PBEsol gives Cd4GeSiO8 (space group No. 156) (same cell size and shape as Zn4GeSiO8) a mean NN distance of 1.790 Å and a mean Cd-site bond distance (CN = 6) of 2.164 Å.